First-principles data

When NaCaCdBi in F-43m is calculated with DFT (PBEsol), the lowest optical phonon at the zone centre (negative if imaginary) is 57.86 cm⁻¹.
When In2Al2N3As in Cmm2 is calculated with SG4 (remark: without LO-TO splitting), the highest zone-center phonon is 615 cm-1.
When MgLaNiSi2 in I-4m2, tetragonal is calculated with MACE-MPA-0 (machine-learned potential) (remark: without LO-TO splitting), the highest zone-center phonon is 382 cm-1.
When K6O2Te in P-31m is calculated with DFT-LDA, the formation energy is -1.2 eV/atom.
When K2PtSe2 in Immm, orthorhombic (+0.75% shear strain between [100] and [010]) is calculated with DD-PBE0, the calculated band gap is 2.2 eV.
When CaPbSn2Te4 in P2/m, monoclinic is calculated with hybrid DFT (HSE06) (remark: doubtful), the electron effective mass is 0.13 m_e.
We ran DFT (r2SCAN) on RbZn4P2As in P4/mmm and found that its calculated smallest direct gap is 0.557 eV.
When La2PdIrGa4 in Amm2, orthorhombic is calculated with BEEF-vdW (remark: doubtful: it relaxed to a cell whose proportions differ from the given one's by over 8%), the volume is 21 Å³/atom.
We ran DFT (r2SCAN) on PdAgO2 in Pmmm, orthorhombic and found that its volume is 14 Å³/atom.
When In2MnCdF6 in Fm-3m, cubic (on the lattice of In2MnZnF6) is calculated with DFT (PBEsol), the magnetic moment is 0.5 μB/atom.
When CdGaAsSe in R3m, rhombohedral is calculated with PET-OMat-S (machine-learned potential), the lowest optical phonon at the zone centre (negative if imaginary) is 43.13 cm⁻¹.
When NiSbAs in Pmn2_1, orthorhombic is calculated with DFT (r2SCAN), the density of states within about 0.2 eV of the Fermi level is 0.406 states/eV per atom.